Calculations on Ba3TiO5 (P63mc) (metal: Li, role: anode) with r²SCAN yield a mean discharge potential against lithium with a lower cut-off of 0.05 V of 0.13 V, a lithium storage capacity with a lower cutoff voltage of 0.05 V of 463 mAh/g and a volume expansion on discharge to 0.05 V vs. Li metal of 83 %.